Simulation summary

Ge2SeTe (space group R-3m) by PBE -> volume 24.9 Å³ per atom